Ta2O3I4 (C2/m) by r²SCAN+D4 -> density 6.08 g/cm³
Ag3B7O13Cl (F-43c) by HSE06 -> computed band gap 1.82 eV